Task: estimate the LDA (VWN) result for Ge2 La1 Ni2 in I4/mmm.
Answer: density of states within about 0.2 eV of the Fermi level 0.839 states/eV per atom

Q: What does SCAN give for Cu in Fm-3m?
A: The density of states within about 0.2 eV of the Fermi level is 0.284 states/eV per atom and the mean Fermi velocity is 11.44 10⁵ m/s.

Task: estimate the DFT (PBE) result for a 2D sheet of Mo1 Nb1 Se2 Te2 (under an in-plane biaxial strain of +1.5%).
Answer: density of states within about 0.2 eV of the Fermi level 0.532 states/eV per atom, energy relative to the unstrained cell 4.593 meV/atom and mean in-plane stress, positive in tension 1.196 N/m

Task: estimate the DFT (PBEsol) result for HfVN2 in P-6m2 (on the lattice of HfNbN2).
Answer: density of states within about 0.2 eV of the Fermi level 0.470 states/eV per atom and mean Fermi velocity 3.029 10⁵ m/s

Task: estimate the vdW-DF-C09 result for Cl6 Hf1 Pt1 in P312 (pressure: 3 GPa).
Answer: density of states within about 0.2 eV of the Fermi level 0.810 states/eV per atom

Q: What does AM05 give for Ge3 Rh2 Zn1 in Fmm2?
A: The density of states within about 0.2 eV of the Fermi level is 0.441 states/eV per atom.

Task: estimate the DFT (PBEsol) result for ordered Zr0.5Ti0.5MoSi2 in Pmm2 (+2% uniaxial deformation along [001]).
Answer: density of states within about 0.2 eV of the Fermi level 0.633 states/eV per atom

Task: estimate the DFT (PBE) result for Ru1 Ta4 in I4/mmm (pressure: 3 GPa).
Answer: density of states within about 0.2 eV of the Fermi level 0.574 states/eV per atom

Q: What does TPSS give for TaNbS4 in P-6m2?
A: The density of states within about 0.2 eV of the Fermi level is 0.831 states/eV per atom.

Task: estimate the DFT (PBEsol) result for InBPAs in P3m1.
Answer: density of states within about 0.2 eV of the Fermi level 0.084 states/eV per atom

Task: estimate the PBE+D3(BJ) result for Hf1 S2 Se2 W1 in P3m1 (lattice fixed to that of WMoS2Se2).
Answer: density of states within about 0.2 eV of the Fermi level 0.342 states/eV per atom

Task: estimate the LAK result for Cd1 Mn1 O2 in R-3m (ε_biax = +2.25% in the (0001) plane) (remark: not the ground state; doubtful).
Answer: density of states within about 0.2 eV of the Fermi level 0.046 states/eV per atom and spin polarisation near the Fermi level 90.02 %

Q: What does LAK give for GeSiCSn in Pm (-1.5% biaxial strain in the (010) plane)?
A: The density of states within about 0.2 eV of the Fermi level is 0.291 states/eV per atom.

Task: estimate the DFT (PBE) result for Br3 K4 Sb3 in Cm.
Answer: density of states within about 0.2 eV of the Fermi level 0.418 states/eV per atom

Task: estimate the DFT (PBE) result for Ni in Fm-3m.
Answer: density of states within about 0.2 eV of the Fermi level 1.700 states/eV per atom, mean Fermi velocity 2.770 10⁵ m/s, spin polarisation near the Fermi level -79.84 %, shear modulus (Hill average) 93.20 GPa, Young's modulus (Hill average) 241.2 GPa and elastic constant C11 273.0 GPa
Measurements on it find a shear modulus of 76 GPa (typical value), a Young's modulus of 200 GPa (fcc) and a C11 of 245 GPa (single crystal, 300 K).

Q: What does DFT (PBE) give for ordered Sn0.25Si0.75 in Pmma (+4.5% uniaxial deformation along [010]) (remark: doubtful: the k-mesh, or the interpolation on it, may be too coarse)?
A: The density of states within about 0.2 eV of the Fermi level is 0.162 states/eV per atom.